DFT results

Within DD-PBE0, H at an interstitial site in amorphous In-Zn oxide (In:Zn = 1:2 at. ratio) (156-atom supercell, sample 3) (remark: a learned potential made the glass; the activation energy is too high, to judge by measurements) is found to have a percolation barrier for migration, referenced to the deepest site, charge +1 of 1.35 eV.